Formula & Case & Theory & Remark & Transition-state energy relative to the separately adsorbed reactants [eV] \\
\hline
Rh(111) surface step *Rh(acac)2 + *H → *Rh(acac) + *Hacac & Hacac: acetylacetone (enol), acac: acetylacetonate & optB88-vdW//rev-vdW-DF2 & the same calculation in rev-vdW-DF2 missed its lab check; only an estimate, as no saddle converged & 1.56 \\
surface reaction Al(CH3CH(CH2)CH3)2(ads) + RuCl2(CO)3(ads) → Al(CH3CH(CH2)CH3)2Cl(ads) + RuCl(CO)3(ads) on Al-terminated RuAl(100) & - & optB88-vdW//rev-vdW-DF2 & the same calculation in rev-vdW-DF2 missed its lab check & 0.58 \\
reaction Al(CH3CH(CH2)CH3)2* + TiCpCl3* → Al(CH3CH(CH2)CH3)2Cl* + TiCpCl2* on Al-terminated γ-TiAl(110) & - & r²SCAN+rVV10//rev-vdW-DF2 & the same calculation in rev-vdW-DF2 missed its lab check; the energy of spin polarization is rev-vdW-DF2's; only an estimate, as no saddle converged; the slab's lower magnetic state isn't used & 0.52 \\
surface reaction CH3CHO(ads) + O(ads) → CH2CHO(ads) + OH(ads) on Ru(0001) & - & RPBE//rev-vdW-DF2 & - & 1.11 \\